{"formula": "H/Si(110) at a coverage of one H on every top-layer Si atom", "case": "etch step (*Si)SiF3 → *SiF + SiF2(g) (SiF2 leaving; once the site has reacted with 2 HF), 1.25 nm² cell", "xc": "RPBE//r2SCAN+rVV10", "remark": "r2SCAN+rVV10 missed its lab check on barriers; a lower path may exist; may include the relief of strain in an etched pit", "activation energy of the reverse reaction starting from the adsorbed products [eV]": 1.69}